Calculated properties

Formula & Space group & System & Functional & a [angstrom] & Unit-cell edge length c [angstrom] & Average nearest-neighbor distance at the 4-coordinate dopant site [angstrom] & Change in cell volume per atom [%] \\
\hline
CdTe₂Zn & #156 & Al_{Zn} defect, +1.5% biaxial strain in the (0001) plane, 1/9 doping & DFT (PBEsol) & 4.476 & 7.278 & 2.705 & 0.102 \\